First-principles data

At the DFT (r2SCAN) level, Na2RaPb4 [I4/mmm] shows a first-neighbor distance r(Pb–Pb) of 3.21 Å, a first-neighbor distance r(Na–Na) of 3.32 Å and a dNN(Ra–Pb) of 3.63 Å.

At the DFT (r2SCAN) level, Ti4VIr3 [I4/mmm] shows a dNN(Ti–Ir) of 2.65 Å and a dNN(Ti–V) of 2.65 Å.

At the r2SCAN+U level, Cu2SnV3(PO4)6 [P1] shows a dNN(P–O) of 1.50 Å, a dNN(V–O) of 1.84 Å, a dNN(Cu–O) of 1.93 Å and a dNN(Sn–O) of 1.99 Å.

At the DFT (r2SCAN) level, MnFeRh4Ga2 [P4/mmm] shows a dNN(Fe–Rh) of 2.58 Å, a dNN(Rh–Ga) of 2.58 Å and a dNN(Mn–Rh) of 2.62 Å.